SOGGA11 predicts that a neutral Mg vacancy in MgLaAu4Zn2 in R-3m (32-atom cell) has an electronic density of states near the Fermi level (within about 0.4 eV) of 0.433 states/eV per atom.